Computed values

Ga4AsTe3 in Cmmm by DFT (PBEsol) => DOS within ~0.2 eV of EF 0.299 states/eV per atom
CoCuRhW in #216 by HSE06 hybrid DFT => DOS within ~0.2 eV of EF 0.484 states/eV per atom, spin polarization near EF 74.71 %, maximum site-projected spin moment 1.697 Bohr magnetons
Ge3SSe2Te3 in #156 by r2SCAN+rVV10 => DOS within ~0.2 eV of EF 0.556 states/eV per atom
Al4MnPd2 in #166 by HISS => DOS within ~0.2 eV of EF 0.189 states/eV per atom, spin polarization near EF 30.33 %, maximum site-projected spin moment 4.069 Bohr magnetons
GaMnNbRu in #216, (001) in-plane biaxial strain of -1.5% by DFT-LDA => DOS within ~0.2 eV of EF 0.932 states/eV per atom, average electron speed at the Fermi level 2.310 10⁵ m/s, spin polarization near EF -57.51 %, maximum site-projected spin moment 0.698 Bohr magnetons, magnetocrystalline anisotropy K per atom (K > 0 for an easy axis) 0.001 meV/atom, magnetocrystalline anisotropy energy density (positive for an easy axis) 0.010 MJ/m³
Au3Zr5 in #123 by PBEsol+SOC => DOS within ~0.2 eV of EF 0.763 states/eV per atom
MoOs3 in Pmmn, +1.5% biaxial strain in the (100) plane by rev-vdW-DF2 => DOS within ~0.2 eV of EF 0.785 states/eV per atom, E(ε) − E(0) 13.90 meV/atom, average in-plane stress (tensile positive) 10.01 GPa
Cu2Fe3Ir3 in #65, (001) in-plane biaxial strain of -1.2% by r2SCAN meta-GGA => DOS within ~0.2 eV of EF 0.686 states/eV per atom, spin polarization near EF -10.80 %, maximum site-projected spin moment 3.024 Bohr magnetons
Ga4HfZr in #191 by r2SCAN meta-GGA => DOS within ~0.2 eV of EF 0.169 states/eV per atom
Cu4Al3 in C2/m by optPBE-vdW => DOS within ~0.2 eV of EF 0.283 states/eV per atom
Cr2Ge2Sc in #139, (001) in-plane biaxial strain of -0.5% by r2SCAN meta-GGA => DOS within ~0.2 eV of EF 0.395 states/eV per atom, maximum site-projected spin moment 3.092 Bohr magnetons, E(ε) − E(0) 0.456 meV/atom, average in-plane stress (tensile positive) -0.888 GPa
MoPt3 in #221 by HSE12s => DOS within ~0.2 eV of EF 0.535 states/eV per atom, spin polarization near EF 67.70 %, Hill shear modulus 106.8 GPa, Young's modulus (Voigt–Reuss–Hill average) 283.1 GPa, C11 357.8 GPa, C12 225.2 GPa
Sr3Zn in #123, (001) in-plane biaxial strain of +1% by DFT (PBEsol) => DOS within ~0.2 eV of EF 0.924 states/eV per atom, average electron speed at the Fermi level 3.401 10⁵ m/s, E(ε) − E(0) 0.441 meV/atom, average in-plane stress (tensile positive) 0.288 GPa
CoSbZr2 in #11 by HISS => DOS within ~0.2 eV of EF 0.416 states/eV per atom
GeNi3SiTi in #187, at 6 GPa by LAK => DOS within ~0.2 eV of EF 0.632 states/eV per atom
CNVZr in #160 by r2SCAN meta-GGA => DOS within ~0.2 eV of EF 0.440 states/eV per atom, average electron speed at the Fermi level 4.074 10⁵ m/s
orthorhombic CuGeO3, applied [001]–[100] shear of +4.5% by optB88-vdW => DOS within ~0.2 eV of EF 0.292 states/eV per atom, spin polarization near EF -42.08 %, maximum site-projected spin moment 0.560 Bohr magnetons
Sr2Pd4As3Pb in P-4m2 by HSE06 hybrid DFT => DOS within ~0.2 eV of EF 0.435 states/eV per atom
AlGaV6 in #38, using the Ta6AlGa cell parameters by BEEF-vdW => DOS within ~0.2 eV of EF 1.195 states/eV per atom
Pd2RuSc4Zn in #166 by TM (remark: doubtful: the k-mesh, or the interpolation on it, may be too coarse) => DOS within ~0.2 eV of EF 0.566 states/eV per atom
Ag5Zn3 in #10 by DFT (PBEsol) => DOS within ~0.2 eV of EF 0.243 states/eV per atom, Hill shear modulus 32.91 GPa, Young's modulus (Voigt–Reuss–Hill average) 90.07 GPa, ν_VRH 0.368, longitudinal sound velocity vl (polycrystalline) 4.015 km/s, vt (polycrystal) 1.832 km/s
B2 AlRu in #221, (110) in-plane biaxial strain of -0.8% by r2SCAN meta-GGA => DOS within ~0.2 eV of EF 0.737 states/eV per atom, average electron speed at the Fermi level 5.923 10⁵ m/s, E(ε) − E(0) 2.311 meV/atom, average in-plane stress (tensile positive) -3.596 GPa
GeSnV6 in #200 by HSE06 hybrid DFT (remark: doubtful: the cells may be in different spin or electronic states, so their differences needn't come from the stated change) => DOS within ~0.2 eV of EF 0.855 states/eV per atom
Ag3Pt2Y3 in #189 by TPSS => DOS within ~0.2 eV of EF 0.688 states/eV per atom